First-principles data

transition-state theory on r2SCAN+rVV10 predicts that the reaction O-H* + NiCp2 → O-Ni(C5H5)* + CpH (NiCp2 = bis(cyclopentadienyl)nickel) at a full inhibitor layer of (dimethylamino)trimethylsilane (bound by SiMe3(NMe2) + H* → SiC3H9* + C2H7N; 0.7 per nm²) on methylated amorphous SiO2 (a model of SiOCH), with 2.8 Si-CH3 and 1.4 OH per nm² (1.45 nm² cell, gas at 10 Pa) (remark: not checked against measurements; one patch of a glass that a learned potential made; the slab may have a lower form; with estimated vibrations) has a log10 of the rate constant of desorption of the gaseous product in s⁻¹ (250 °C) of 11.2 and a log10 of the reaction probability per collision (250 °C) of -13.8. transition-state theory on r2SCAN+rVV10 gives the reaction [C6H6N]* + GaMe3 → Me* + [C6H6N]GaMe2 (GaMe3 = trimethylgallium) at a full inhibitor layer of aniline (bound by aniline → C6H6N* + ½ H2; 4.5 per nm²), less one molecule per cell, on TiN(100) (clean surface) (surface cell area 1.78 nm², p = 10 Pa) (remark: not checked against measurements; with estimated vibrations) a log10 of the rate constant of desorption of the gaseous product in s⁻¹ (250 °C) of 7.2 and a log10 of the reaction probability per collision (250 °C) of -12.5. transition-state theory on r2SCAN+rVV10 gives the reaction WF5* + H2 → WHF4* + HF on amorphous HfO2 with 6.7 OH per nm², carrying the product of O-H* + WF6 → O-WF5* + HF (surface cell area 1.19 nm², p = 10 Pa) (remark: not checked against measurements; one patch of a glass that a learned potential made; the precursor's own reaction is doubtful) a log10 of the rate constant of desorption of the gaseous product in s⁻¹ (250 °C) of 11.6 and a log10 of the reaction probability per collision (250 °C) of -18.0.